First-principles data

We ran r2SCAN+rVV10 on triclinic LuAl<sub>7</sub>Si<sub>16</sub>O<sub>48</sub> [P1, triclinic] and found that its elastic shear modulus is 36 GPa and its modulus of elasticity in tension is 91 GPa. We ran r2SCAN+U on triclinic FeMg<sub>7</sub>Si<sub>4</sub>O<sub>16</sub> [P-1, triclinic] and found that its elastic shear modulus is 80 GPa and its modulus of elasticity in tension is 199 GPa.